1. splitting of chemisorbed or physisorbed Al(CH<sub>3</sub>)<sub>2</sub> into Al(CH<sub>3</sub>)* + CH<sub>3</sub>* on aluminum-terminated θ-CuAl<sub>2</sub>(001): optB88-vdW//rev-vdW-DF2 (remark: this method puts whole depositions too far uphill) reaction energy with each species adsorbed separately -0.19 eV
2. the reaction Sc(N(CH3)2)2* + H* → Sc(N(CH3)2)* + HN(CH3)2* on Al/Sc-terminated Al3Sc(111): rev-vdW-DF2 (remark: this method puts whole depositions too far uphill) reaction energy with each species adsorbed separately 0.70 eV
3. W (110), bare, reaction [C4H10O3P]H* + MoCl5 → [C4H10O3P]MoCl4* + HCl at a full inhibitor layer of butylphosphonic acid (bound by BuPO3H2 → PC4H10O3* + ½ H2; 5.4 per nm²), A = 1.48 nm² per cell: r2SCAN+rVV10 (remark: not checked against measurements) reaction energy from the separated reactants to the separated products 0.12 eV
4. amorphous Si3N4 with 4.3 NH2 and 4.3 NH per nm², reaction [C3H4F3S]* + MoCl5 → Cl* + [C3H4F3S]MoCl4 at a full inhibitor layer of CF3C2H4SH (bound by CF3C2H4SH + NH2* → C3H4SF3* + NH3; 3.4 per nm²), 1.16 nm² cell: rev-vdW-DF2//r2SCAN+rVV10 (remark: not checked against measurements; its edge-sharing tetrahedra may be unusually reactive; one patch of a glass that a learned potential made; the slab has a lower form) final-state energy with products adsorbed, relative to reactants at infinite separation -1.00 eV
5. amorphous SiO2 with 4.1 OH per nm², reaction O-[C5H13O2Si]* + MoO2Cl2 → O-MoOCl2(O[C5H13O2Si])* at a full inhibitor layer of trimethoxy(propyl)silane (bound by Si(nPr)(OMe)3 + H* → SiC5H13O2* + CH4O; 2.8 per nm²), less one molecule per cell,, 1.45 nm² cell: HSE06-D3(BJ)//r2SCAN+rVV10 (remark: not checked against measurements; one patch of a glass that a learned potential made; the slab has a lower form) final-state energy with products adsorbed, relative to reactants at infinite separation -0.22 eV
6. the reaction Mo(CH2CHCH2)Cp(CO)2* + O* → Mo(CH2CHCH2)Cp(CO)* + CO2* on Mo(110): RPBE//rev-vdW-DF2 (remark: this method puts whole depositions too far uphill) reaction energy with each species adsorbed separately 1.30 eV
7. Ru (0001), bare, reaction Ru(tmm)(CO)3 → C7H5O3Ru* + H* (by C-H scission; Ru(tmm)(CO)3 = tricarbonyl(trimethylenemethane)ruthenium) at a full inhibitor layer of methanesulfonic acid (bound by MeSO3H → CH3SO3* + ½ H2; 5.7 per nm²), A = 1.57 nm² per cell: r2SCAN+rVV10 (remark: not checked against measurements; includes a rearrangement of the surface; the inhibitors move aside, over an unknown barrier) final-state energy with products adsorbed, relative to reactants at infinite separation 2.22 eV
8. reaction Cu(acac)* + H* → Cu* + Hacac* on Cu(111), Hacac: acetylacetone (enol), acac: acetylacetonate: r2SCAN+rVV10//rev-vdW-DF2 (remark: this method puts whole depositions too far uphill) reaction energy with each species adsorbed separately 0.80 eV